{"formula": "Mo2B/AlN (000-1)", "xc": "r2SCAN meta-GGA", "specific interfacial energy [J m-2]": 2.98}
{"formula": "Hf4CuSi4/AlSb (110)", "xc": "r2SCAN meta-GGA", "specific interfacial energy [J m-2]": 0.58}
{"formula": "Ta3N5 (001) (Cmcm) deposited on NaTmS2 (0001) (R-3m)", "xc": "r2SCAN+rVV10", "separation work [J m-2]": 1.01, "shortest nearest-neighbor distance across the interface [angstrom]": 2.27, "dipole-induced potential shift at the interface [eV]": 2.37}
{"formula": "crystalline NbPd–a-HfO2 interface", "xc": "r2SCAN with HSE06 band edges", "remark": "a learned potential made the glass; doubtful", "Schottky barrier height for holes [eV]": 3.763}
{"formula": "Hf2Ni/ZnO (000-1)", "xc": "r2SCAN with HSE06 band edges", "remark": "this method failed its lab check", "Schottky barrier height for electrons [eV]": -0.53, "Schottky barrier height for holes [eV]": 3.03}
{"formula": "Mo (111) (Im-3m)/GeSe (100) (Pnma) Schottky contact", "xc": "r2SCAN+rVV10 with HSE06 band edges", "remark": "this method failed a lab check: a barrier's change between two metals on one substrate", "Schottky barrier height for electrons [eV]": 0.48, "Schottky barrier height for holes [eV]": 0.86}
{"formula": "Zn (0001)–β-gallia-type Al2O3 (100) interface", "xc": "r2SCAN+rVV10", "remark": "this method failed a lab check: a work of adhesion's change between two substrates", "ideal work of separation (W_sep) [J m-2]": 0.41, "adhesion work (no more than twice the surface energy of the metal) [J m-2]": 0.41, "Young's contact angle [°]": 106}
{"formula": "Hf3Te2 (001) (I4/mmm) deposited on CuGaS2 (101) (I-42d)", "xc": "r2SCAN+rVV10", "remark": "this method failed a lab check: work of separation", "separation work [J m-2]": 0.28}
{"formula": "Ba2ZrS4 (001) (I4/mmm) grown on Bi12GeO20 (100) (I23)", "xc": "r2SCAN+rVV10 with HSE06 band edges", "valence band offset (film relative to the substrate) [eV]": 0.95}
{"formula": "P63/mmc Ti2AlN(0001) on I-42m NiSi3P4(102)", "xc": "r2SCAN+rVV10", "shortest nearest-neighbor distance across the interface [angstrom]": 2.37, "dipole-induced potential shift at the interface [eV]": -0.10}
{"formula": "interface of In0.5Al0.5As0.625P0.375 with InAs1−xPx (x = 0.625) on InP(001)", "xc": "HSE06 + SOC", "conduction band offset (second layer relative to the first layer) [eV]": -0.565, "valence band offset (first layer relative to the second layer) [eV]": -0.158, "calculated bandgap of the first layer [eV]": 1.678, "calculated bandgap of the second layer [eV]": 0.956}
{"formula": "ML PtSe2/As (01-12) interface", "xc": "r2SCAN+rVV10", "unrelaxed work of adhesion [J m-2]": 0.362, "interlayer spacing at the contact [angstrom]": 3.255, "work function Φ of the contact [eV]": 4.594, "vacuum-level shift ΔE_vac upon sheet adsorption [eV]": 0.064}
{"formula": "CuZn(110) on Si2N2O(110) (sinoite structure)", "xc": "r2SCAN+rVV10 with HSE06 band edges", "Schottky barrier height for electrons [eV]": 4.16}
{"formula": "Ba2ZrS4 (001) (I4/mmm) grown on YCuO2 (10-10) (P6_3/mmc)", "xc": "r2SCAN+rVV10 with HSE06 band edges", "valence band offset (film relative to the substrate) [eV]": 0.27, "conduction band offset (film relative to the substrate) [eV]": -2.30}
{"formula": "LaIr2/CdS (000-1)", "xc": "r2SCAN meta-GGA", "specific interfacial energy [J m-2]": -0.65}
{"formula": "Ta2C (0001) (P-3m1) deposited on Ba2CaWO6 (101) (I4/m)", "xc": "r2SCAN+rVV10", "shortest nearest-neighbor distance across the interface [angstrom]": 2.11, "dipole-induced potential shift at the interface [eV]": 4.91}
{"formula": "YbSi2 (10-11) (P6/mmm) deposited on K2PtS2 (011) (Immm)", "xc": "r2SCAN+rVV10", "remark": "this method failed a lab check: work of separation", "separation work [J m-2]": 0.40}
{"formula": "Si2CN4 (100) (Aea2) deposited on Sr3SiO (010) (Pnma)", "xc": "r2SCAN+rVV10", "separation work [J m-2]": 1.80, "shortest nearest-neighbor distance across the interface [angstrom]": 1.62, "dipole-induced potential shift at the interface [eV]": 2.28}
{"formula": "CuPd (110)–LiYF4 (101) interface", "xc": "r2SCAN+rVV10 with HSE06 band edges", "Schottky barrier height for electrons [eV]": 4.46}
{"formula": "ScGe2 (021) (Cmcm) deposited on ThSe2 (001) (Pnma)", "xc": "r2SCAN+rVV10", "remark": "this method failed a lab check: work of separation", "separation work [J m-2]": 1.05}
{"formula": "Al2TiO5 (010) (Cmcm) deposited on SrMoO4 (101) (I4_1/a)", "xc": "r2SCAN+rVV10", "separation work [J m-2]": 0.82, "shortest nearest-neighbor distance across the interface [angstrom]": 1.91, "dipole-induced potential shift at the interface [eV]": 2.05}
{"formula": "Pbca PdSe2(001) on C2/c Li3TaO4(001)", "xc": "r2SCAN+rVV10 with HSE06 band edges", "valence band offset (film relative to the substrate) [eV]": 2.27}
{"formula": "Er3Si5/Si (100), with segregated Hf", "xc": "r2SCAN meta-GGA", "specific interfacial energy [J m-2]": 0.66}
{"formula": "NiSi2 (111) (Fm-3m) deposited on ScN (100) (Fm-3m)", "xc": "r2SCAN+rVV10", "remark": "this method failed a lab check: work of separation", "separation work [J m-2]": 1.74}